First-principles data

crystal	theory	remark	minimum energy thermochemically required for the reaction at 0 K [eV]
the gas-phase ion-pair formation e⁻ + IrOBr4 → IrBr4⁺ + O⁻ + e⁻	CCSD(T)//ωB97X-D3(BJ)	not checked against measurements; some of this molecule's thresholds have a large triples correction	10.48